Calculated properties

According to DD-RSH-CAM, Bi on the Si site (Bi_Si) in alpha-trisilicon tetranitride (6c Wyckoff site, 4 N neighbors, mean distance 1.74 Å) (remark: spin-orbit coupling matters here, and is left out; this method missed its lab check) has a transition level (+1/−1) above Ev of 2.94 eV, a transition level (+1/−1) below Ec of 4.31 eV, a transition level (−1/−3) above Ev of 6.08 eV and a transition level (−1/−3) below Ec of 1.17 eV.
At the dielectric-dependent range-separated hybrid r2SCAN level, In substituting for S in free-standing monolayer 2H-MoS2 (remark: such values missed their lab check) shows a donor level (+1/0) above Ev of 1.02 eV, a donor ionization energy (+1/0) of 1.73 eV, a vacuum-aligned ε(+1/0) of -5.64 eV, an acceptor ionization energy (0/−1) of 2.04 eV, an acceptor level (0/−1) below Ec of 0.72 eV and a vacuum-aligned ε(0/-1) of -4.62 eV.
At the r²SCAN level, the vacancy–F complex (v_Si–F_C) in 4H-carborundum (hexagonal Si site plus cubic (k) C site, M(q = +2) = 1 μ_B, M(q = +1) = 2 μ_B) (remark: may be a broken-symmetry spin state; this method missed its lab check) shows a double donor level (+2/+1) above Ev of 0.34 eV and a double donor level (+2/+1) below Ec of 2.27 eV.
According to dielectric-dependent range-separated hybrid r2SCAN, a vacancy of Se in free-standing monolayer 1T-ZrSe2 (remark: a shallow level, mostly set by the cell's size; depends on the cell's size; such values missed their lab check) has a double donor level (+2/+1) above Ev of 1.06 eV, a double donor level (+2/+1) below Ec of 0.76 eV, a vacuum-aligned ε(+2/+1) of -5.43 eV, a donor level (+1/0) above Ev of 1.32 eV, a donor ionization energy (+1/0) of 0.51 eV and a vacuum-aligned ε(+1/0) of -5.18 eV.
According to rev-vdW-DF2, in-layer Se_int in 2H-WSe2 (free-standing monolayer, εxx = εyy = +4%) (remark: such values missed their lab check) has a double donor level (+2/+1) above Ev of -0.50 eV, a double donor level (+2/+1) below Ec of 1.59 eV and a vacuum-aligned ε(+2/+1) of -5.92 eV.
According to r2SCAN with HSE06 band edges, interstitial N (N_i) in rutile tin(IV) oxide (remark: a lower state may be missing; an unsure finite-size correction; the host's gap may be too narrow) has a triple donor level (+3/+2) above Ev of 1.03 eV and a triple donor level (+3/+2) below Ec of 1.82 eV.
According to dielectric-dependent range-separated hybrid r2SCAN, freestanding monolayer h-BN with Al substituted at the N site (remark: the same atoms are lower as another defect; such values missed their lab check) has a donor level (+1/0) above Ev of 2.74 eV, a vacuum-aligned ε(+1/0) of -5.11 eV, an acceptor ionization energy (0/−1) of 5.55 eV and a vacuum-aligned ε(0/-1) of -2.29 eV.
According to HSE, Ni on Ge's site in alpha-GeTe in R3m (remark: spin-orbit coupling matters here, and is left out; less sure for a partly filled d or f shell; a charge may not be stable; this method missed its lab check) has a transition level (0/−2) above Ev of 0.45 eV and a transition level (0/−2) below Ec of 0.28 eV.
At the rev-vdW-DF2 level, Bi on Sn's site in free-standing monolayer 1T-SnS2 (remark: such values missed their lab check) shows a double donor level (+2/+1) above Ev of -0.72 eV, a double donor level (+2/+1) below Ec of 2.21 eV, a vacuum-aligned ε(+2/+1) of -7.67 eV, a donor level (+1/0) above Ev of 0.05 eV, a donor ionization energy (+1/0) of 1.43 eV and a vacuum-aligned ε(+1/0) of -6.89 eV.
According to DD-RSH-CAM, interstitial B (B_i) in hafnium zirconate (HfZrO4) in Cmmm, #65 (remark: a lower state may be missing; this method missed its lab check) has a transition level (+3/−3) above Ev of 5.46 eV and a transition level (+3/−3) below Ec of 1.00 eV.
At the HSE level, an O interstitial (O_i) in beta-gallia (ground-state configuration in each charge state) (remark: not checked against measurements) shows a donor level (+1/0) above Ev of 1.46 eV, a pressure coefficient of the (+1/0) transition level relative to the valence band maximum of -4 meV/GPa and a pressure coefficient of the energy separation from the (+1/0) level up to the CBM of 51 meV/GPa.
According to HSE, interstitial Zn (Zn_i) in hexagonal germanium oxide (remark: a lower state may be missing; the host's gap may be too narrow; this method missed its lab check) has a transition level (+2/0) above Ev of 4.17 eV and a transition level (+2/0) below Ec of 1.69 eV.
According to HISS, Ru on Al's site in wurtzite AlN in P63mc (net spin 1 μB at charge +2 and 0 μB at charge +1) (remark: this method missed its lab check) has a double donor level (+2/+1) above Ev of 1.07 eV and a double donor level (+2/+1) below Ec of 5.55 eV.
At the r²SCAN level, the vacancy–Sn complex (v_O–Sn_Si) in α-quartz silicon(IV) oxide (spin-polarized, total moment 1 μB at charge state -1 and 0 μB at charge state -2) (remark: the same atoms are lower as another defect; this method missed its lab check) shows a double acceptor level (−1/−2) above Ev of 6.22 eV and a double acceptor level (−1/−2) below Ec of 0.38 eV.
At the G0W0 from r2SCAN + r2SCAN relaxation energies level, Ru on the Hf site (Ru_Hf) in hafnium dioxide (HfO2) in Pca2_1, #29 (remark: not converged with the cell's size; less sure for a partly filled d or f shell; a charge may not be stable; the carriers may be the host's own; the host's gap may be too narrow; a doubtful quasiparticle; not checked against measurements) shows a transition level (+4/+3) above Ev of 0.19 eV.
At the HSE level, the N–N complex (N_O–N_O) in wurtzite zinc monoxide in P6_3mc, #186 (ground-state configuration in each charge state) (remark: the pair may not be bound; its two charges lie on unlike sites or axes; not checked against measurements) shows a double acceptor level (−1/−2) above Ev of 2.30 eV, a pressure coefficient of the (-1/-2) transition level relative to the valence band maximum of 11 meV/GPa and a pressure coefficient of the energy separation from the (-1/-2) level up to the CBM of 5 meV/GPa.